AM05 run on PbFCl-type BaFI (100), film 13.8 angstroms in thickness finished: CBM depth below vacuum = 0.74 eV
HSE12 run on orthorhombic KNa4I5 (100) (Immm, no. 71), film 9.2 angstroms in thickness finished: CBM depth below vacuum = 1.95 eV
MS-B86bl run on orthorhombic Ga2Al3As3Sb2 (100) (Imm2, no. 44), film 8.3 angstroms in thickness finished: CBM depth below vacuum = 3.95 eV
LDA run on MgCdZn2Te4 (P3m1), (11-20) surface, 6.6 Å film finished: CBM depth below vacuum = 3.44 eV
PBEsol run on monoclinic K2Sn3Te5 (100) (C2/m, no. 12), film 6.8 angstroms in thickness finished: CBM depth below vacuum = 3.45 eV
HISS run on triclinic BaAgF5 (001) (P-1, no. 2), film 7.6 angstroms in thickness finished: CBM depth below vacuum = 6.37 eV
HSE06 run on IrIn2O6 (P42/mnm), (001) surface, 9.8 Å film finished: CBM depth below vacuum = 4.34 eV
SCAN+rVV10 run on rhombohedral Al2PAs (11-20) (R-3m, no. 166), film 7.2 angstroms in thickness finished: CBM depth below vacuum = 4.84 eV
optB86b-vdW run on trigonal Ca2SnTe3 (10-10) (P-3m1, no. 164), film 11.6 angstroms in thickness finished: CBM depth below vacuum = 3.15 eV
HSE06 run on orthorhombic Mg2Cd3Se2Te3 (100) (Imm2, no. 44), film 4.5 angstroms in thickness finished: CBM depth below vacuum = 3.34 eV
rVV10 run on Li2PdBr6 (P-31m), sheet, 1 layer finished: CBM depth below vacuum = 5.98 eV
HSE06 run on orthorhombic cadmium(II) telluride (001) (Pbca, no. 61), film 8.0 angstroms in thickness finished: CBM depth below vacuum = 3.53 eV; vs measured: CdTe (F-43m): electron affinity = 4.4 eV (approximate value)